Formula	Symmetry	Theory	Result
Ca$_{4}$CdSe$_{5}$	R$\bar{3}$m	r²SCAN+rVV10	zz component of the Cd electric-field-gradient tensor in its principal axis system 1.02 ×10²¹ V/m²; electric field gradient asymmetry η at the cadmium nucleus 0.00
Ba2Zn3InAl4	P-4m2	r²SCAN	hyperbolic spectral bandwidth Δ(ħω) 0.00 eV; average imaginary part of the interband relative permittivity (800–2500 nm) 21
Rb$_{3}$BaZn$_{2}$F$_{9}$	P$\bar{3}$m1	r²SCAN	computed minimum direct energy gap 5.22 eV
HgTl$_{2}$S	R3m	r²SCAN+rVV10	absorptive part of the interband relative permittivity at 0.5 eV 1.9; absorptive part of the interband relative permittivity at 0.75 eV 0.79; absorptive part of the interband relative permittivity at 1 eV 0.06; absorptive part of the interband relative permittivity at 1.25 eV 0.18; absorptive part of the interband relative permittivity at 1.5 eV 4.1; absorptive part of the interband relative permittivity at 2 eV 15